Calculated properties

[r²SCAN] D022 VPt3 (#139), -0.75% uniaxial strain along [110]: lowest optical phonon frequency at Γ (imaginary shown as negative) = 109.0 cm^-1
[GGA-PBEsol] TiMo2Pt (F-43m): lowest optical phonon frequency at Γ (imaginary shown as negative) = 117.2 cm^-1
[r²SCAN] tetragonal BaScGeF (#129): lowest optical phonon frequency at Γ (imaginary shown as negative) = 52.35 cm^-1
[HSE06] cubic LiMoOsAl (#216): lowest optical phonon frequency at Γ (imaginary shown as negative) = 176.7 cm^-1
[r²SCAN] 9R-BaRuO3, -1.2% uniaxial strain along [11-20]: lowest optical phonon frequency at Γ (imaginary shown as negative) = 70.23 cm^-1
[AM05] tetragonal Ca2AuSb (#123): lowest optical phonon frequency at Γ (imaginary shown as negative) = 38.38 cm^-1
[r²SCAN] tetragonal Ta3Cu2 (#139), at 4 GPa: lowest optical phonon frequency at Γ (imaginary shown as negative) = 101.0 cm^-1
[HSE06] ZrTi2InB (P4/mmm): lowest optical phonon frequency at Γ (imaginary shown as negative) = 118.7 cm^-1